Task: estimate the r²SCAN result for CsAu3 (Cmcm).
Answer: atomic volume 31.3 Å^3/atom

Task: estimate the r²SCAN result for CuNi₂Ti (Pmmn, orthorhombic).
Answer: atomic volume 11.8 Å^3/atom

Q: What does GGA-PBEsol give for Bi₅La₃Li (P6₃/mcm, hexagonal)?
A: The atomic volume is 29.0 Å^3/atom.

Task: estimate the r²SCAN result for PdAs (Pm-3m).
Answer: atomic volume 16.1 Å^3/atom

Task: estimate the r²SCAN result for CdCsAsO₄ (Cc, monoclinic).
Answer: atomic volume 19.6 Å^3/atom

Q: What does r²SCAN give for Sn₂Cu₂YLu (P3m1, trigonal)?
A: The atomic volume is 20.9 Å^3/atom.

Q: What does HSE give for TiMg₃CO₃ (P4/mmm, tetragonal)?
A: The atomic volume is 9.6 Å^3/atom.

Task: estimate the r²SCAN result for Pt₃Th₂Te (P4mm, tetragonal).
Answer: atomic volume 25.6 Å^3/atom